First-principles data

| Compound | Case | Method | Remark | Ir 4f7/2 BE (vs. E_F, one-point calibration to experiment) [eV] | Ir 4f7/2 BE shift from the substrate signal [eV] |
|---|---|---|---|---|---|
| bare Ir(111) surface | surface Ir atom (bonded to 9 Ir, and to C of the adsorbate; 0.1 Å above the adsorbate-free surface's top heavy atom) beside the adsorbed product of the step Cu(acac)2 → Cu(acac)* + acac*, adsorption density 0.98 nm⁻² | PBEsol ΔSCF on r2SCAN+rVV10 geometries | its lab check passed, but had no case like this; the product may have lower forms | 60.57 | -0.24 |